First-principles data

At the DFT (r2SCAN) level, ZrNbO4 (P-4m2) (under biaxial strain of +1.5% in the (001) plane) shows a mean in-plane stress, positive in tension of 8.658 GPa.

At the DFT-PBEsol level, BaSrMo2O6 (P4/mmm) (under biaxial strain of -1% in the (110) plane) shows a mean in-plane stress, positive in tension of -3.672 GPa.

According to DFT-PBEsol, In2GaAlO6 (R3) (under biaxial strain of +2.4% in the (0001) plane) has a mean in-plane stress, positive in tension of 9.052 GPa.

At the DFT-PBE level, Ni6MnO8 (R-3m) (+1% biaxial strain in the (0001) plane) shows a mean in-plane stress, positive in tension of 2.462 GPa.